orthorhombic In3PAsSb(100) surface [Imm2], 8.9 Å thick by DFT (PBE) -> E_vac − E_VBM 4.70 eV
LaNbO4 [I41/a], (001) surface, 8.8 Å film by rev-vdW-DF2 -> E_vac − E_VBM 7.08 eV
gamma-indium monoselenide, sheet, layer count 3 by PBE+D3(BJ) -> E_vac − E_VBM 5.47 eV
Al5GaN6 [P31m], (10-10) surface, 14.1 Å film by DFT (PBEsol) -> E_vac − E_VBM 5.90 eV